Simulation summary

With rev-vdW-DF2, we obtain for monoclinic S4SnTe (P2/m) (+3% [100]/[010] shear strain) (remark: doubtful) a mh* (harmonic average over directions) of 0.520 mₑ.
Calculations on rhombohedral La6O12U (R-3) with DFT-PBEsol yield a mh* (harmonic average over directions) of 3.915 mₑ.
Calculations on tetragonal Ba2BiNbO6 (I4/m) with DFT-PBEsol yield a mh* (harmonic average over directions) of 0.393 mₑ.
With hybrid DFT (HSE06), we obtain for Na2CuCl3 (I4/mmm) (remark: doubtful) a mh* (harmonic average over directions) of 1.253 mₑ.
With DFT (r2SCAN), we obtain for monoclinic BaBi4O12Sr (C2/m) (-1.6% biaxial strain parallel to (001)) (remark: doubtful) a mh* (harmonic average over directions) of 4.337 mₑ.
Calculations on monoclinic Al4AsPSb2 (Cm) (uniaxial [001] strain of +3%, laterally clamped) with mBJ (remark: doubtful) yield a mh* (harmonic average over directions) of 0.283 mₑ.
With rSCAN, we obtain for monoclinic AgCu7O4 (C2/m) a mh* (harmonic average over directions) of 0.655 mₑ.
Calculations on Mg4CdHgS6 (P1) with DFT-PBEsol (remark: doubtful) yield a mh* (harmonic average over directions) of 0.559 mₑ.